DFT results

r²SCAN+rVV10 run on lone cesium adatom on suspended monolayer 1H-WS2 with one oxygen dopant replacing an S atom of the upper face, relaxed adsorption geometry, approach from above (remark: the spin state depends on the k-mesh) finished: Hirshfeld magnetic moment of Cs = 0.00 μB, M_tot = 1 μB